Q: What does r2SCAN+rVV10 give for the reaction HfI4 → HfI3* + I* on amorphous HfO2 with 6.7 OH per nm² (1.19 nm² cell) (remark: one patch of a glass that a learned potential made)?
A: The d(Hf–O) of the new bond in the product is 2.01 Å and the d(I–Hf) of the new bond in the product is 3.01 Å.